| Crystal | Functional | Remark | Adatom jump rate per path on the terrace at 25 °C [s⁻¹] | Adatom jump rate per path on the terrace at 100 °C [s⁻¹] | Adatom jump rate per path on the terrace at 250 °C [s⁻¹] | Adatom jump rate per path on the terrace at 400 °C [s⁻¹] |
|---|---|---|---|---|---|---|
| Cu/Cu(111), single adatom at an A-type step with alternating Cu and Ag edge atoms | transition-state theory on r²SCAN+rVV10 | this method missed its lab check on barriers; the added element's arrangement is assumed; only a scale, as the barrier is under 3 kT | 1.6e+11 | 2.7e+11 | 4.7e+11 | 6.5e+11 |